Simulation summary

formula & system & theory & remark & ²H quadrupole coupling constant C_Q [MHz] & asymmetry parameter η of the electric field gradient tensor \\
\hline
non-crystalline InGaZnO₄ formed by cooling at 270 kelvin per picosecond & H atom (neighbours Ga at 1.65 Å (which has 3 O), Zn at 1.83 Å (3 O); nearest O at 2.71 and 2.78 Å) at an O vacancy holding two H (charge 0; as two H on metals; the missing O was bonded to 1 In, 1 Ga and 2 Zn; nearest metals Ga at 1.9 Å, Zn at 2.1 Å, Zn at 3.1 Å, In at 3.3 Å and In at 3.4 Å) & LAK on r2SCAN geometries & such values missed their lab check, which had only other elements; a learned potential made the glass; includes a lasting rearrangement of the glass & 0.081 & 0.09 \\